First-principles data

## polar orthorhombic HfO₂ (space group Pca2₁), Si_Hf center, net magnetization 0 μB (q = 0), 1 μB (q = -1), metastable geometry for q = 0
HSE06 results
remark: such energies were too low in their lab check
vertical photoionization energy for electron emission from charge state -1: 3.27 eV
classical (Franck-Condon) emission energy for radiative hole capture at charge -1: 2.81 eV

## antiferrodistortive TiSrO₃, Mo_Ti center, net spin moment: 1 μB for charge +1, 2 μB for charge 0
HSE06 results
remark: depends on the cell's size; may include a distortion of the host itself; such energies were too low in their lab check
vertical photoionization energy for electron emission from charge state 0: 1.49 eV
classical (Franck-Condon) emission energy for radiative hole capture at charge 0: 1.86 eV

## corundum (Al₂O₃), Hg_Al center, net spin moment: 1 μB for charge -2, 0 μB for charge -3
HISS results
remark: such values missed their lab check
vertical photoionization energy for electron emission from charge state -3: 2.73 eV
classical (Franck-Condon) emission energy for radiative hole capture at charge -3: 6.72 eV

## cubic Y2O3 (space group Ia-3), Cl on O's site, net spin 0 μB at charge +1 and 1 μB at charge 0
HISS results
remark: such values missed their lab check
vertical photoionization energy for electron emission from charge state 0: 2.23 eV

## rutile TiO2 (space group P42/mnm), vacancy of Ti, net spin 1 μB at charge -1 and 0 μB at charge -2, in a metastable form at charge -2
r2SCAN results
remark: one charge is never the lowest (negative U); depends on the cell's size; the host also self-traps holes; such energies were too low in their lab check
vertical valence-band-to-defect transition energy, initial charge -1: 2.17 eV